Computed values

## MgLaYO4 [Aem2]
r²SCAN results
calculated band gap: 4.32 eV

## ordered TiCuGe0.5Si0.5Sb [P-4m2]
r2SCAN-L results
calculated band gap: 0.00 eV

## VNbO4 [Pmn21]
HISS results
remark: doubtful
calculated band gap: 2.49 eV

## Sr3Ru2O7 [I4/mmm], +2% biaxial strain in the (110) plane, other dimensions held
HSE results
calculated band gap: 0.00 eV